Calculated properties

BaGaGe (P6<sub>3</sub>/mmc), DFT-r2SCAN optimised crystal structure by r2SCAN -> product ρλ of resistivity and mean free path (constant mean free path, along a) 23.0 ×10⁻¹⁶ Ω m², product ρλ of resistivity and mean free path (constant mean free path, along c) 30.2 ×10⁻¹⁶ Ω m², product ρλ of resistivity and mean free path (constant mean free path, from the conductivity's mean over directions) 25.0 ×10⁻¹⁶ Ω m²
IrBi2 (P2_1/c), r²SCAN geometry, b < a < c setting by r2SCAN (remark: without dispersion, so weakly bound layers or chains may lie too far apart) -> product ρλ of resistivity and mean free path (constant mean free path, from the conductivity's mean over directions) 147 ×10⁻¹⁶ Ω m²
Mg2Au (Pnma), r2SCAN structure, axes b < a < c by PBEsol -> product ρλ of resistivity and mean free path (constant mean free path, along a) 12.0 ×10⁻¹⁶ Ω m², product ρλ of resistivity and mean free path (constant mean free path, along b) 10.0 ×10⁻¹⁶ Ω m², product ρλ of resistivity and mean free path (constant mean free path, along c) 10.2 ×10⁻¹⁶ Ω m², product ρλ of resistivity and mean free path (constant mean free path, from the conductivity's mean over directions) 10.7 ×10⁻¹⁶ Ω m²
Ta2B (I4/mcm), r2SCAN structure by PBEsol (remark: the lattice has imaginary phonons at 295 K in one or more functionals) -> product ρλ of resistivity and mean free path (constant mean free path, along a) 16.5 ×10⁻¹⁶ Ω m², product ρλ of resistivity and mean free path (constant mean free path, along c) 7.50 ×10⁻¹⁶ Ω m², product ρλ of resistivity and mean free path (constant mean free path, from the conductivity's mean over directions) 11.8 ×10⁻¹⁶ Ω m²
ScNi<sub>4</sub>As<sub>2</sub> (P4<sub>2</sub>/mnm), DFT-r2SCAN optimised crystal structure by r2SCAN with spin–orbit coupling -> product ρλ of resistivity and mean free path (constant mean free path, along a) 25.5 ×10⁻¹⁶ Ω m², product ρλ of resistivity and mean free path (constant mean free path, along c) 10.6 ×10⁻¹⁶ Ω m², product ρλ of resistivity and mean free path (constant mean free path, from the conductivity's mean over directions) 17.4 ×10⁻¹⁶ Ω m²
ScNi<sub>2</sub>In (Fm-3m) by TASK (remark: not checked against measurements) -> product ρλ of resistivity and mean free path (constant mean free path) 9.22 ×10⁻¹⁶ Ω m²
Sr<sub>3</sub>In<sub>4</sub>Pb (Cmcm), r²SCAN geometry, a < b < c setting by r2SCAN -> product ρλ of resistivity and mean free path (constant mean free path, along a) 52.9 ×10⁻¹⁶ Ω m², product ρλ of resistivity and mean free path (constant mean free path, along b) 86.5 ×10⁻¹⁶ Ω m², product ρλ of resistivity and mean free path (constant mean free path, along c) 135 ×10⁻¹⁶ Ω m², product ρλ of resistivity and mean free path (constant mean free path, from the conductivity's mean over directions) 79.2 ×10⁻¹⁶ Ω m²
SrRu4Sb12 (Im-3), r2SCAN structure by PBEsol -> product ρλ of resistivity and mean free path (constant mean free path) 49.6 ×10⁻¹⁶ Ω m²
SrZn<sub>2</sub> (Imma), at the r2SCAN equilibrium geometry, lattice constants ordered a < c < b by LAK -> product ρλ of resistivity and mean free path (constant mean free path, along a) 20.1 ×10⁻¹⁶ Ω m², product ρλ of resistivity and mean free path (constant mean free path, along b) 19.2 ×10⁻¹⁶ Ω m², product ρλ of resistivity and mean free path (constant mean free path, along c) 19.5 ×10⁻¹⁶ Ω m², product ρλ of resistivity and mean free path (constant mean free path, from the conductivity's mean over directions) 19.6 ×10⁻¹⁶ Ω m²
BaPtP (P2<sub>1</sub>3), DFT-r2SCAN optimised crystal structure by r2SCAN -> product ρλ of resistivity and mean free path (constant mean free path) 54.5 ×10⁻¹⁶ Ω m²
Zr<sub>2</sub>Ni<sub>2</sub>Sn (P4<sub>2</sub>/mnm), DFT-r2SCAN optimised crystal structure by LAK -> product ρλ of resistivity and mean free path (constant mean free path, along a) 32.1 ×10⁻¹⁶ Ω m², product ρλ of resistivity and mean free path (constant mean free path, along c) 19.0 ×10⁻¹⁶ Ω m², product ρλ of resistivity and mean free path (constant mean free path, from the conductivity's mean over directions) 26.1 ×10⁻¹⁶ Ω m²
CrP2 (C2/m), r2SCAN structure, axes b < c < a by HSE06 -> product ρλ of resistivity and mean free path (constant mean free path, from the conductivity's mean over directions) 55.2 ×10⁻¹⁶ Ω m²